Crystal  Symmetry  Case  Theory  Energy of substitution [eV]
TaMo3Ge7Si  Pm  W substituting for Mo (next to 9 Ge), 1 in 6  r2SCAN meta-GGA  0.61